Simulation summary

At the PBE level, PbGeSe3 [R3m] (in the unit cell of PbSiSe3) shows a density of states within about 0.2 eV of the Fermi level of 0.304 states/eV per atom.

According to PBE, a two-dimensional (2D) nanosheet of ZrSnSe2S2 has a density of states within about 0.2 eV of the Fermi level of 0.165 states/eV per atom.

At the rSCAN level, CoSi [F-43m] shows a density of states within about 0.2 eV of the Fermi level of 0.446 states/eV per atom and a mean Fermi velocity of 6.389 10⁵ m/s.

According to PW91, Nb3Tl [Pm-3n] has a density of states within about 0.2 eV of the Fermi level of 1.438 states/eV per atom.

At the r2SCAN level, MnTe [P63/mmc] (ε_biax = +2.4% in the (0001) plane, all other strains zero) shows a density of states within about 0.2 eV of the Fermi level of 0.770 states/eV per atom, a mean Fermi velocity of 3.643 10⁵ m/s, a spin polarisation near the Fermi level of -41.88 % and a largest spin moment on one atom of 3.361 μB. As measured, unstrained MnTe (NiAs type, P63/mmc) has an ordered moment of 5 μB (for Mn).

According to r²SCAN+rVV10, Ti3Pd5 [P4/mmm] has a density of states within about 0.2 eV of the Fermi level of 0.604 states/eV per atom.

According to WC, Sn [Pm-3m] (at 2 GPa) has a density of states within about 0.2 eV of the Fermi level of 0.535 states/eV per atom and a mean Fermi velocity of 13.56 10⁵ m/s.

At the PBE level, Cd2HfZrO6 [Fm-3m] (remark: doubtful) shows a density of states within about 0.2 eV of the Fermi level of 0.067 states/eV per atom.

At the LAK level, TaMo [R-3m] ((0001) in-plane biaxial strain of +1.5%) shows a density of states within about 0.2 eV of the Fermi level of 0.805 states/eV per atom.

At the rev-vdW-DF2 level, Hf2ZrSe4Te2 [P3m1] (+2% biaxial strain in the (0001) plane) shows a density of states within about 0.2 eV of the Fermi level of 0.215 states/eV per atom, an energy relative to the unstrained cell of 7.650 meV/atom and a mean in-plane stress, positive in tension of 2.174 GPa.

At the LDA level, Li2Au [I4/mcm] shows a density of states within about 0.2 eV of the Fermi level of 0.297 states/eV per atom.

According to PBEsol, VTi3Si4 [Pmmm] has a density of states within about 0.2 eV of the Fermi level of 0.650 states/eV per atom.

At the PBE level, TaMoTe4 [P2/m] shows a density of states within about 0.2 eV of the Fermi level of 0.555 states/eV per atom.

At the WC level, BaFe2HfO6 [R32] shows a density of states within about 0.2 eV of the Fermi level of 0.427 states/eV per atom, a spin polarisation near the Fermi level of -68.50 % and a largest spin moment on one atom of 2.589 μB.

According to SCAN, Ta2Nb4CN2 [C2] (+0.5% strain applied along the [001] axis) has a density of states within about 0.2 eV of the Fermi level of 0.306 states/eV per atom.

At the LDA (VWN) level, TiW [P21/m] (+1.5% biaxial strain in the (001) plane, other dimensions held) shows a density of states within about 0.2 eV of the Fermi level of 1.216 states/eV per atom and a mean Fermi velocity of 3.262 10⁵ m/s.

According to PW91, CaLuAl4Ge4 [P2/m] (in the unit cell of SrLuAl4Ge4) has a density of states within about 0.2 eV of the Fermi level of 0.218 states/eV per atom.

According to r2SCAN, HfZrSiGe [Pm] ((001) in-plane biaxial strain of +2%) has a density of states within about 0.2 eV of the Fermi level of 0.290 states/eV per atom, an energy relative to the unstrained cell of 10.60 meV/atom and a mean in-plane stress, positive in tension of 4.769 GPa.

According to revPBE, TaPbSe2 [P-6m2] (at 2 GPa) has a density of states within about 0.2 eV of the Fermi level of 0.430 states/eV per atom and a mean Fermi velocity of 5.017 10⁵ m/s.

At the LDA level, Sc2AlP3 [P-6m2] (at 2.5 GPa) shows a density of states within about 0.2 eV of the Fermi level of 0.192 states/eV per atom.

At the WC level, GaBNSb [Pmn21] shows a density of states within about 0.2 eV of the Fermi level of 0.094 states/eV per atom.

According to PBEsol, Cs2CuInBr6 [P4/mmm] has a density of states within about 0.2 eV of the Fermi level of 0.146 states/eV per atom.

According to PBE, Ga3PAsSb [P3m1] (remark: doubtful) has a density of states within about 0.2 eV of the Fermi level of 0.034 states/eV per atom.

At the LAK level, Heusler MnRh2Ge shows a density of states within about 0.2 eV of the Fermi level of 0.261 states/eV per atom, a mean Fermi velocity of 6.455 10⁵ m/s, a spin polarisation near the Fermi level of 85.72 % and a largest spin moment on one atom of 3.929 μB.